DFT results

Measurements on In2S3 (I41/amd) find a formation enthalpy of -355.6 kJ/mol, or -0.7371 eV/atom (298 K). With r2SCAN+rVV10, we obtain for In₂S₃ (indium sulphide) (I4₁/amd) a ΔEf of -0.8 eV per atom. With a learned potential (on structures that it relaxed and DFT didn't), we obtain for Lu₂TiO₅ (Pnma) (ion: O, by: vacancy, directions: 1) an O vacancy migration barrier along the lowest-energy path (machine-learning potential) of 0.31 eV. Calculations on NaLiCa₂Mn₂V₄(PO₄)₆ (C2/m) with r2SCAN+U yield a ρ of 3.50 g/cm^3 and a formation energy with respect to competing phases of 59 meV per atom. With r2SCAN, we obtain for Cs₂Ba₄Ag₂Au₂₁ (C2/m) a V/N of 25 Å3/atom. With HSE06, we obtain for WB2S4 (P-6) a calculated minimum direct band gap of 2.41 eV and a calculated Eg (with SOC) of 2.14 eV. With r2SCAN+U+rVV10, we obtain for CuPdSi₂O₆ (Pmma) a modulus of rigidity (G) of 31 GPa and a Young modulus of 78 GPa. With r2SCAN+rVV10, we obtain for Be₂SiC₂ (P-4m2) a ρ of 2.88 g/cm^3, a formation energy with respect to competing phases of 241 meV per atom and a cohesion energy of 5.67 eV per atom. With r2SCAN+rVV10, we obtain for LiMgCd₂BeInS₆ (P2/m) a bulk modulus K of 41 GPa.